Calculated properties

Compound & Space group & System & Theory & Cell volume per atom [Å3/atom] \\
\hline
Ba2ZrTiO6 & Fm-3m & +1.5% biaxial strain in the (001) plane & PBEsol & 13.9 \\
Al$_4$Mn$_2$NiZn & No. 47 & - & PET-OMat-S (machine-learned potential) & 13.4 \\